aqueous [Fe(CN)6]⁴⁻, octahedral, singlet, ligand bound by 6 C; ligand, in any protonation state: cyanide / ωB97M-V/SMD//B3LYP-D4 with no outer waters / intrinsic atomic orbital charge on Fe: 0.57 e / mean intrinsic atomic orbital charge per CN ligand: -0.76 e